First-principles data

We ran MACE-MPA-0 (machine-learned potential) on AlN (space group No. 216) (+0.8% uniaxial strain along [111]) and found that its strain energy Es is 0.821 meV per atom and its uniaxial stress (tension positive) is 3.064 GPa. We ran PBE on GeSi3C3Sn (space group Pmm2) (-1.5% uniaxial strain along [100]) (remark: doubtful) and found that its strain energy Es is 2.608 meV per atom.